Relaxed structures from a DFT study of the reaction CN* → C* + N* on Al/Co-terminated CoAl(110) precovered with 4.4 N per nm²

They can include metastable forms and reference structures, such as a clean host or a free molecule. Learned potentials proposed many of the starting structures, and made any amorphous part.

A slab (Al32Co32N4), relaxed in rev-vdW-DF2 with the first 32 atoms held:
68
Lattice="9.8332 0 0 -3.2777 9.2708 0 0 0 20" pbc="T T F"
Al 0 0 6
Co 2.458 0 6
Al 4.917 0 6
Co 7.375 0 6
Co -0.819 2.318 6
Al 1.639 2.318 6
Co 4.097 2.318 6
Al 6.555 2.318 6
Al -1.639 4.635 6
Co 0.819 4.635 6
Al 3.278 4.635 6
Co 5.736 4.635 6
Co -2.458 6.953 6
Al 0 6.953 6
Co 2.458 6.953 6
Al 4.917 6.953 6
Co 0.819 1.159 8.007
Al 3.278 1.159 8.007
Co 5.736 1.159 8.007
Al 8.194 1.159 8.007
Al 0 3.477 8.007
Co 2.458 3.477 8.007
Al 4.917 3.477 8.007
Co 7.375 3.477 8.007
Co -0.819 5.794 8.007
Al 1.639 5.794 8.007
Co 4.097 5.794 8.007
Al 6.555 5.794 8.007
Al -1.639 8.112 8.007
Co 0.819 8.112 8.007
Al 3.278 8.112 8.007
Co 5.736 8.112 8.007
Co 7.328 0.014 10.008
Al 1.616 2.322 10.019
Al 6.578 2.314 10.019
Co 0.867 4.622 10.008
Al 3.302 4.644 10.005
Al -1.601 4.664 9.971
Al 4.928 6.948 9.989
Co -2.458 6.953 9.968
Al -0.012 6.958 9.989
Co 2.459 6.954 9.984
Al 6.517 9.242 9.971
Al 1.614 9.262 10.004
Co 2.437 0.022 10.052
Co -0.82 2.317 10.064
Co 4.098 2.317 10.125
Co 5.758 4.613 10.052
Co -0.779 5.812 11.912
Co 5.696 8.094 11.912
Co 0.601 1 11.989
Co 7.592 3.636 11.988
Co 4.117 5.793 12.029
Co 0.799 8.115 12.028
Al 8.1 1.086 12.147
Al 3.012 1.276 12.121
Al 5.181 3.359 12.12
Al 0.095 3.55 12.147
Al 1.586 5.887 12.057
Al 6.61 5.853 12.107
Al 3.331 8.021 12.057
Al -1.694 8.054 12.107
Co 5.518 0.863 12.214
Co 2.676 3.774 12.216
N 6.646 2.237 12.636
N 1.549 2.398 12.636
N 4.138 0.204 13.13
N 4.057 4.432 13.13
